{"formula": "low-cristobalite SiO2 (101) facet terminated by single silanols at 4.9/nm²", "case": "F atom (in ClF2; bonded to Cl; F-Cl 1.77 Å) of reacted ClF3 (split into ClF2HO (with OH from the slab, with no bond to the surface) and F (on Si)), coverage = 0.61/nm2", "xc": "r2SCAN+rVV10", "remark": "other products may be lower", "perpendicular height above the outermost heavy atom of the adsorbate-free substrate [angstrom]": 3.4}
{"formula": "β-Si3N4(0001) with 6.0 NH2 and 6.0 NH per nm²", "case": "Cl atom (in Cl4H2NSi2; bonded to Si; Cl-Si 2.05 Å; one of 3 alike) of the adsorbed product of the step N-Si(SiCl3)Cl2* + NH3 → N-Si(SiCl3)Cl(NH2)* + HCl (earlier: Si2Cl6 binds at N-H and loses Cl as HCl; SiCl3 = trichlorosilyl), coverage 0.67 per nm²", "xc": "r2SCAN+rVV10", "remark": "the product may have lower forms", "perpendicular height above the outermost heavy atom of the adsorbate-free substrate [angstrom]": 2.4}